Simulation summary

formula	case	theory	remark	adsorption energy, with more negative values meaning stronger binding [eV]
Zn(C2H5)2 on the (111) surface of rhodium precovered with 5.0 C2H5 species per nm²	1.01 nm² of surface per periodic cell	optB88-vdW//rev-vdW-DF2	the same calculation in rev-vdW-DF2 missed its lab check on clean surfaces; an adsorbed state may be short-lived; only a state on top of the layer, and a chemisorbed one may have been missed	-0.73
Co(tmeda)Cl2 adsorbed on Co/Si-terminated CoSi(100) precovered with 20.5 Co per nm²	1.56 nm² cell, tmeda: tetramethylethylenediamine	optB88-vdW//rev-vdW-DF2	the same calculation in rev-vdW-DF2 missed its lab check on clean surfaces; an adsorbed state may be short-lived; it may split as it lands	-3.27